compound, system, method, remark, result
gas-phase reaction Al(CH3CH(CH2)CH3)F2 → AlHF2 + CH3C(CH2)CH3, -, r²SCAN+rVV10//PBE0-D3(BJ), not checked against measurements, reaction enthalpy at 298 K 115.7 kJ/mol
the reaction Co(CH3NC(CH2)NCH3)* → Co* + CH3NC(CH2)NCH3* on Si-terminated CoSi2(111), -, harmonic transition-state theory on optB88-vdW//rev-vdW-DF2, the same calculation in rev-vdW-DF2 missed its lab check on barriers; no saddle was found on the path, "log10 of the forward rate constant in s⁻¹ (200 °C) 11.7; log10 of the forward rate constant in s⁻¹ (300 °C) 12.0; log10 of the forward rate constant in s⁻¹ (400 °C) 12.3; log10 of the backward rate constant in s⁻¹ (300 °C, per site at unit coverages) 9.2"
amorphous In2O3, "In atom (bonded to 5 O; to 6 O without the defect; 1.93 Å from the defect) at an O vacancy (charge +2; the missing O was bonded to 4 In; nearest metals In at 1.9 Å, In at 2.3 Å, In at 2.6 Å, In at 2.8 Å and In at 3.0 Å)", LAK on r²SCAN geometries, "such values missed their lab check, which had only other elements; a learned potential made the glass", quadrupole coupling C_Q of ¹¹⁵In 298 MHz
two-atom system of uncharged Be and Au in free space, "zero of energy at infinitely separated atoms, lowest electronic state obtained", scalar-relativistic r²SCAN, not checked against measurements, interaction energy (0.15 Å apart) 9145.3 eV; interaction energy (0.2 Å apart) 5057.3 eV; interaction energy (0.25 Å apart) 3108.7 eV; interaction energy (0.3 Å apart) 2047.6 eV; interaction energy (0.35 Å apart) 1398.2 eV; interaction energy (0.4 Å apart) 978.3 eV
gaseous HfCl(OH)2, name: chlorodihydroxohafnium, ωB97M-V//ωB97X-D3(BJ), -, Hf 5d share of the orbital emptied by vertical ionization 56 %; Hf 6s share of the orbital emptied by vertical ionization 38 %; share of the orbital emptied by vertical ionization that lies outside the free atoms' occupied shells 6 %; root-mean-square radius of the orbital emptied by vertical ionization 1.6 Å
one W atom on a perfect InSe monolayer without a substrate, -, HSE06+rVV10 on r²SCAN+rVV10 geometries, the same calculation in r2SCAN+rVV10 missed its lab check, "binding energy (at its deepest site, against the free atom, positive if bound) 3.74 eV; energy relative to the free atom (at the transition state for passing through) -1.11 eV"
Mo(110) (clean surface), "reaction [C4H7O]* + Ru(tmm)(CO)3 → [C4H7O]Ru(tmm)(CO)2* + CO (Ru(tmm)(CO)3 = tricarbonyl(trimethylenemethane)ruthenium) at a full inhibitor layer of butanal (bound by butanal → C4H7O* + ½ H2; 5.9 per nm²), less one molecule per cell,, 1.54 nm² supercell", optB88-vdW//r²SCAN+rVV10, "not checked against measurements; from a constrained structure, not a true saddle", transition-state energy (relative to the separated reactants) 2.26 eV; activation barrier (from the adsorbed state) 2.75 eV
the gas-phase dissociative ionization e⁻ + MoS → Mo + S⁺ + 2 e⁻, -, CCSD(T)//ωB97X-D3(BJ), not checked against measurements, thermochemical threshold energy at 0 K 13.98 eV